Compound; Theory; Remark; Distance to the nearest Mo atom (at the easiest hop's saddle) [Å]; Height above the clean surface's outermost atom (at the easiest hop's saddle) [Å]; Bader charge (at the easiest hop's saddle) [e]; Magnitude of its Hirshfeld spin moment (at the easiest hop's saddle) [μB]
a single Ru adatom on Mo(110) with Ta in a quarter of its top layer; r2SCAN+rVV10; the added element's arrangement is assumed; 2.29; 1.80; -0.65; 0.00